DFT results

1. the reaction H2O* → OH* + H* on Mo(110) precovered with 2.9 (CH3)3CN per nm², 1.75 nm² cell: optB88-vdW//rev-vdW-DF2 (remark: not checked against measurements) reaction energy relative to isolated adsorbed species, without coadsorbate interactions -1.60 eV
2. AlH(CH3)2* → AlH(CH3)* + CH3* on the (110) face of RhAl, Al/Rh-terminated, with 3.0 PF3 nm⁻² preadsorbed, simulation cell of 1.01 nm² in the surface plane: rev-vdW-DF2 (remark: this method puts whole depositions too far uphill; a bond is so stretched that an adsorbate may be little more than its pieces) reaction energy relative to isolated adsorbed species, without coadsorbate interactions -0.40 eV
3. amorphous-phase GeSe, reaction Ge-Ge + H2O → Ge-OH + H-Ge of one molecule with one Ge-Ge bond, at one 2.65 Å Ge–Ge bond selected for a low-lying TS, attacked centre linked to 2 Se and 2 Ge, leaving centre to 2 Se and 2 Ge with its back bonds at 99°, 108° and 140° to that bond: r2SCAN+rVV10 (remark: this method missed its lab check on reaction energies; a learned potential made the glass) E(product) − E(empty glass) − E(free molecule) 0.62 eV
4. the reaction Si2H6* → SiH3SiH2* + H* on Rh(111) precovered with 2.5 Me-amd per nm², 1.57 nm² cell, Me-amd: N,N'-dimethylacetamidinate: rev-vdW-DF2 (remark: not checked against measurements; it may split as it lands; an adsorbate has partly split) reaction energy relative to isolated adsorbed species, without coadsorbate interactions -4.29 eV
5. H-covered InN(0001), reaction In(CH3)3(g) + H* → In(CH3)2* + CH4(g) (exchange with a surface group; the molecule's C atom bonds to the surface group's H atom, and the rest of the molecule stays on the surface) at a surface In atom, H on three top atoms in four, 1.30 nm² cell: rev-vdW-DF2//r2SCAN+rVV10 (remark: not checked against measurements; a carrier lies partly on the slab's underside; its electronic state is in doubt; other bonds change too; the product isn't quite the equation's) reaction energy after desorption of the gaseous product, relative to the separated reactants -1.60 eV, desorption energy of the gas-phase product 0.18 eV
6. bond scission of adsorbed NH2NH that gives NH2N* and H* on platinum (111): optB88-vdW//rev-vdW-DF2 (remark: not checked against measurements) reaction energy relative to isolated adsorbed species, without coadsorbate interactions 0.16 eV
7. CHCCHCHCC(ads) → CCHCHCC(ads) + CH(ads) on Al-terminated ZrAl3-type ZrAl3(110): optB88-vdW//rev-vdW-DF2 (remark: not checked against measurements) reaction energy relative to isolated adsorbed species, without coadsorbate interactions -0.01 eV
8. surface reaction HCOOH(ads) → COOH(ads) + H(ads) on Ir(111) precovered with 1.2 ethylcyclopentadienyl groups per nm², simulation cell of 1.61 nm² in the surface plane: r2SCAN+rVV10//rev-vdW-DF2 (remark: not checked against measurements) reaction energy relative to isolated adsorbed species, without coadsorbate interactions -0.92 eV
9. elementary step Ti(CH2)Cl3* → TiCl3* + CH2* over Si/Ti-terminated C54-TiSi2(131) with lattice axes ordered a < b < c: rev-vdW-DF2 (remark: this method puts whole depositions too far uphill) reaction energy relative to isolated adsorbed species, without coadsorbate interactions -0.56 eV
10. NH2/NH-terminated a-Si3N4 (4.3 NH2 nm⁻², 4.3 NH nm⁻²), etch step (*N)2SiF2 + HCl(g) → (*N)SiClF2 + *NH (HCl breaking the Si-N back bond; once the site has reacted with 1 HF), Si site with initial bond lengths Si-F 1.59, 1.60 Å and Si-N 1.71, 1.73 Å, breaking the 1.71 Å bond, 1.16 nm² cell: RPBE//r2SCAN+rVV10 (remark: not checked against measurements; one patch of a glass that a learned potential made; one site of one small amorphous model; the surface is metastable, as it has a lower form) reaction energy ΔE at the best site identified (product minus isolated reactants) -0.69 eV
11. chlorine-covered germanium (001) 2×1 surface, reaction Ge2H6(g) + Cl* → GeH3* + GeH3Cl(g) (exchange with a surface group; the two bonds swap partners) at a surface Sn atom next to Ge, 2.56 nm² slab cell: r2SCAN+rVV10 (remark: not checked against measurements; other bonds change too) reaction energy after desorption of the gaseous product, relative to the separated reactants -0.32 eV, reaction energy ΔE, separated reactants → adsorbed products (before desorption) -0.48 eV, desorption energy of the gas-phase product 0.15 eV
12. the reaction Ru(EtCp)(dmpd)* + O* → Ru(dmpd)* + cyclo[C(CH2CH3)CHCH(O)CHCH]* on Ru(10-11), dmpd: 2,4-dimethylpentadienyl: optB88-vdW//rev-vdW-DF2 (remark: this method puts whole depositions too far uphill) reaction energy relative to isolated adsorbed species, without coadsorbate interactions -2.18 eV